Computed values

According to LAK + Landauer transport, the Σ53 (6-41)[11-2] symmetric tilt grain boundary in bcc Mo (remark: the same calculation in r2SCAN missed its lab check) has a specific resistance of 0.835 fΩ m², a mean electron reflection probability of 48.9 % and a Landauer conductance per area of 0.5857 ×10¹⁵ S/m².